First-principles data

* low-cristobalite SiO2(101) carrying 4.9 single silanol (≡Si–OH) sites per nm², etch step (*O)TiF3 + H2O(g) → *OH + TiF3(OH)(g) (H2O breaking the last Ti-O back bond; once the site has reacted with 2 HF; Ti in place of the reacting Si atom; the site also has a dative bond to *OH), 1.63 nm² surface cell: r2SCAN+rVV10 ZPE correction to E_ads (before reaction) 0.09 eV, zero-point vibrational energy (ZPVE) correction to the reaction energy, with reactants and products at infinite separation -0.03 eV